Computed values

Compound & Symmetry & Method & Result \\
\hline
Fe6CoSi & R-3m & r²SCAN with spin-orbit coupling, self-consistent & self-consistent r2SCAN magnetocrystalline anisotropy constant K 0.99 MJ/m³; E_MCA per magnetic atom (self-consistent r2SCAN+SOC) 0.081 meV \\
MnNi6As & Fm-3m & the calculation of magnetocrystalline anisotropy (cubic symmetry alone, to second order) & self-consistent r2SCAN magnetocrystalline anisotropy constant K 0.00 MJ/m³; E_MCA per magnetic atom (self-consistent r2SCAN+SOC) 0.000 meV; self-consistent r2SCAN anisotropy field 0.0 T; self-consistent r2SCAN energy-product limit 0 kJ/m³; hardness parameter κ from self-consistent r2SCAN calculations 0.00 \\
Fe2CoB2 & P4/mbm & r²SCAN with spin-orbit coupling, self-consistent & self-consistent r2SCAN magnetocrystalline anisotropy constant K 1.00 MJ/m³ \\